Relaxed structures from a DFT study of N on O's site next to N on O's site in SnO2 (P42/mnm)

They can include metastable forms, forms that only their symmetry keeps from distorting, and reference structures, such as a clean host or a free molecule. Many lattices were held, and may come from another functional. Learned potentials proposed many of the starting structures, and made any amorphous part.

A supercell with the defect (2 N, 46 O and 24 Sn atoms, charge +2, net moment 2 μB), relaxed in r2SCAN:
72
Lattice="0 0 -9.602 -9.5191 0 3.2007 4.7596 9.5191 0" pbc="T T T"
O -0.862 0.962 -8.004
Sn -2.347 2.363 -7.998
O 0.924 3.868 -7.998
O -0.913 5.702 -8.01
Sn 2.369 7.107 -8.034
O 0.919 8.576 -7.988
O 3.409 8.077 -6.502
Sn -9.494 0.014 -6.402
Sn -4.827 0.044 -6.429
O -3.272 1.389 -6.419
O -8.039 1.453 -6.384
O -6.225 3.337 -6.408
O -1.449 3.308 -6.397
Sn -4.743 4.761 -6.393
Sn 0.002 4.786 -6.396
O -3.257 6.178 -6.379
O 1.491 6.268 -6.379
O -1.469 8.074 -6.408
O -3.812 3.752 -4.871
Sn 2.377 7.491 -4.944
O -0.919 0.875 -4.82
O -5.682 0.992 -4.8
Sn -2.357 2.313 -4.83
Sn -7.14 2.434 -4.801
O 0.86 3.755 -4.818
O -5.653 5.668 -4.77
O -0.864 5.724 -4.76
Sn -2.368 7.146 -4.802
O -3.809 8.595 -4.816
O 0.806 8.627 -4.788
Sn -4.641 4.641 -3.315
N 1.84 5.858 -3.251
Sn -9.425 0.04 -3.225
Sn -4.83 0.052 -3.18
O -7.988 1.47 -3.194
O -3.334 1.462 -3.195
O -1.559 3.306 -3.199
O -6.23 3.396 -3.157
Sn -0.053 4.644 -3.206
O -3.346 6.197 -3.178
O -1.494 8.086 -3.198
O 3.258 8.145 -3.228
O -5.677 0.938 -1.564
O -0.91 0.931 -1.602
Sn -2.399 2.344 -1.587
Sn -7.126 2.389 -1.574
O 0.882 3.783 -1.594
O -3.942 3.898 -1.583
O -0.86 5.721 -1.647
Sn -2.367 7.134 -1.599
Sn 2.447 7.199 -1.569
O 0.895 8.542 -1.643
O -3.85 8.566 -1.604
N -6.67 5.639 -0.816
Sn -9.482 0.014 0.002
O -3.305 1.442 0.003
O -8.065 1.465 0.003
O -6.186 3.26 0.043
O -1.513 3.348 -0.022
Sn -0.006 4.766 -0.01
O -3.354 6.204 -0.03
O 1.49 6.195 -0.037
O -1.47 8.048 0.002
O 3.305 8.099 0.025
Sn 0.013 9.48 0.004
Sn -4.739 4.704 0.108
O -5.697 0.921 1.571
Sn -7.148 2.363 1.621
O -3.821 3.794 1.645
Sn -2.392 7.129 1.603
O -3.862 8.563 1.597
O -5.598 5.751 1.662

A supercell with the defect (2 N, 46 O and 24 Sn atoms, charge +2, net moment 2 μB), relaxed in HSE06:
72
Lattice="0 0 -9.602 -9.5191 0 3.2007 4.7596 9.5191 0" pbc="T T T"
O -0.864 0.954 -8.006
Sn -2.346 2.361 -7.998
O 0.925 3.87 -7.998
O -0.915 5.693 -8.011
Sn 2.369 7.108 -8.032
O 0.919 8.584 -7.991
O 3.406 8.077 -6.497
Sn -9.489 0.014 -6.401
Sn -4.829 0.044 -6.432
O -3.276 1.395 -6.419
O -8.039 1.458 -6.387
O -6.223 3.33 -6.408
O -1.445 3.298 -6.398
Sn -4.744 4.762 -6.395
Sn 0.003 4.785 -6.397
O -3.261 6.187 -6.38
O 1.49 6.277 -6.383
O -1.466 8.068 -6.409
O -3.803 3.758 -4.878
Sn 2.376 7.499 -4.945
O -0.918 0.872 -4.821
O -5.686 0.98 -4.801
Sn -2.357 2.307 -4.833
Sn -7.139 2.432 -4.803
O 0.868 3.768 -4.815
O -5.65 5.661 -4.769
O -0.868 5.713 -4.762
Sn -2.367 7.146 -4.803
O -3.804 8.601 -4.814
O 0.813 8.636 -4.789
N 2.829 5.663 -4.001
Sn -4.633 4.633 -3.325
Sn -9.424 0.04 -3.225
Sn -4.831 0.051 -3.179
O -7.992 1.477 -3.195
O -3.335 1.468 -3.193
O -1.558 3.294 -3.198
O -6.222 3.387 -3.163
Sn -0.06 4.64 -3.205
N 1.832 5.865 -3.232
O -3.345 6.196 -3.182
O -1.489 8.075 -3.198
O 3.257 8.145 -3.226
O -5.68 0.934 -1.567
O -0.908 0.924 -1.602
Sn -2.394 2.338 -1.586
Sn -7.126 2.392 -1.577
O 0.879 3.785 -1.592
O -3.95 3.914 -1.585
O -0.869 5.707 -1.644
Sn -2.37 7.129 -1.6
Sn 2.449 7.206 -1.563
O -3.848 8.571 -1.605
O 0.899 8.552 -1.639
Sn -9.479 0.013 0.002
O -3.308 1.448 0.001
O -8.064 1.468 0.001
O -6.193 3.266 0.04
O -1.511 3.338 -0.022
Sn -0.005 4.765 -0.009
O -3.356 6.207 -0.027
O 1.489 6.202 -0.034
O -1.47 8.041 -0.001
O 3.312 8.092 0.027
Sn 0.009 9.482 0.004
Sn -4.739 4.703 0.113
O -5.699 0.919 1.57
Sn -7.15 2.366 1.619
O -3.82 3.799 1.645
Sn -2.39 7.128 1.602
O -3.856 8.57 1.597
O -5.601 5.744 1.662

A supercell with the defect (2 N, 46 O and 24 Sn atoms, charge +2, net moment 2 μB), relaxed in PBEsol:
72
Lattice="0 0 -9.602 -9.5191 0 3.2007 4.7596 9.5191 0" pbc="T T T"
O -0.844 0.98 -8.004
Sn -2.347 2.366 -7.997
O 0.913 3.859 -7.995
O -0.899 5.713 -8.009
Sn 2.366 7.101 -8.034
O 0.907 8.564 -7.987
O 3.41 8.087 -6.519
Sn -9.496 0.015 -6.402
Sn -4.826 0.041 -6.428
O -8.024 1.441 -6.381
O -3.256 1.373 -6.421
O -1.46 3.319 -6.395
O -6.24 3.35 -6.41
Sn -4.745 4.763 -6.396
Sn 0.003 4.79 -6.393
O -3.242 6.164 -6.378
O 1.507 6.26 -6.373
O -1.48 8.081 -6.408
Sn 2.395 7.5 -4.95
O -3.829 3.735 -4.876
O -0.914 0.874 -4.82
O -5.664 1.003 -4.801
Sn -2.356 2.31 -4.831
Sn -7.136 2.437 -4.801
O 0.843 3.74 -4.818
O -5.641 5.675 -4.77
O -0.846 5.74 -4.757
Sn -2.368 7.146 -4.802
O -3.817 8.588 -4.819
O 0.792 8.603 -4.788
Sn -4.637 4.638 -3.315
Sn -9.418 0.043 -3.226
Sn -4.829 0.052 -3.181
O -7.968 1.46 -3.193
O -3.321 1.452 -3.196
O -1.581 3.324 -3.2
O -6.244 3.411 -3.157
Sn -0.055 4.644 -3.204
N 1.852 5.835 -3.239
O -3.336 6.192 -3.178
O -1.51 8.101 -3.198
O 3.246 8.153 -3.223
O -0.897 0.943 -1.604
O -5.661 0.951 -1.563
Sn -2.399 2.344 -1.587
Sn -7.121 2.395 -1.573
O 0.863 3.764 -1.591
O -3.946 3.887 -1.584
O -0.84 5.737 -1.644
Sn -2.363 7.134 -1.599
Sn 2.44 7.199 -1.568
O -3.869 8.548 -1.605
O 0.88 8.531 -1.642
N -6.677 5.639 -0.821
Sn -9.479 0.012 0.003
O -3.293 1.433 0.005
O -8.053 1.456 0.001
O -6.195 3.268 0.045
O -1.529 3.362 -0.021
Sn -0.008 4.763 -0.008
O -3.339 6.199 -0.031
O 1.502 6.178 -0.037
O -1.483 8.061 0.003
O 3.288 8.111 0.025
Sn 0.015 9.48 0.005
Sn -4.741 4.713 0.101
O -5.684 0.93 1.571
Sn -7.15 2.36 1.622
O -3.836 3.787 1.641
Sn -2.393 7.128 1.604
O -3.877 8.551 1.599
O -5.582 5.77 1.659

A supercell with the defect (2 N, 46 O and 24 Sn atoms, charge +2, net moment 2 μB), relaxed in RPBE:
72
Lattice="0 0 -9.602 -9.5191 0 3.2007 4.7596 9.5191 0" pbc="T T T"
O -0.809 1.018 -8.002
Sn -2.343 2.365 -7.994
O 0.881 3.823 -7.995
O -0.868 5.749 -8.012
Sn 2.364 7.101 -8.039
O 0.881 8.531 -7.984
O 3.384 8.116 -6.522
Sn -9.499 0.015 -6.402
Sn -4.824 0.042 -6.425
O -3.219 1.333 -6.417
O -7.992 1.404 -6.378
O -6.274 3.387 -6.41
O -1.492 3.358 -6.391
Sn -4.748 4.762 -6.392
Sn 0.003 4.793 -6.392
O -3.207 6.123 -6.375
O 1.534 6.227 -6.374
O -1.51 8.113 -6.408
O -3.874 3.697 -4.866
Sn 2.39 7.494 -4.949
O -0.878 0.915 -4.818
O -5.629 1.04 -4.799
Sn -2.355 2.317 -4.827
Sn -7.135 2.438 -4.798
O 0.814 3.705 -4.817
O -5.617 5.712 -4.769
O -0.812 5.779 -4.752
Sn -2.369 7.145 -4.8
O -3.85 8.553 -4.822
O 0.756 8.557 -4.787
Sn -4.649 4.647 -3.305
N 1.875 5.825 -3.268
Sn -9.414 0.04 -3.223
Sn -4.825 0.05 -3.181
O -7.931 1.424 -3.19
O -3.283 1.412 -3.195
O -1.615 3.371 -3.2
O -6.282 3.454 -3.152
Sn -0.048 4.651 -3.206
O -3.323 6.174 -3.171
O -1.546 8.14 -3.198
O 3.219 8.182 -3.224
O -5.624 0.985 -1.563
O -0.865 0.982 -1.605
Sn -2.397 2.35 -1.588
Sn -7.118 2.395 -1.57
O 0.84 3.735 -1.596
O -3.966 3.856 -1.585
O -0.803 5.776 -1.65
Sn -2.358 7.138 -1.597
Sn 2.439 7.193 -1.577
O -3.908 8.505 -1.602
O 0.85 8.49 -1.645
N -6.637 5.626 -0.845
Sn -9.48 0.01 0.003
O -8.019 1.416 0.001
O -3.259 1.401 0.006
O -1.56 3.4 -0.02
Sn -0.007 4.762 -0.01
O 1.532 6.141 -0.044
O -3.314 6.17 -0.034
O -1.511 8.098 0.005
O 3.252 8.147 0.02
Sn 0.021 9.479 0.005
O -6.204 3.279 0.052
Sn -4.732 4.706 0.103
O -5.649 0.962 1.572
Sn -7.149 2.355 1.624
O -3.862 3.751 1.65
Sn -2.394 7.128 1.605
O -3.909 8.517 1.6
O -5.551 5.801 1.656
